According to r2SCAN on HSE06 geometries, Ti on Zr's site next to interstitial O in monoclinic ZrO2 in P21/c (charge +1, spin 1/2, about C1 symmetry, nucleus: Zr with 8 O at 2.05 to 2.78 Å, 2.78 Å from the atom with the most spin) (remark: the isotropic part is numerically unsure by about 3 MHz; the isotropic part lacks core polarization; in a test radical the isotropic part was over 25% off the all-electron value) has a ⁹¹Zr isotropic hyperfine coupling constant of -3.43 MHz.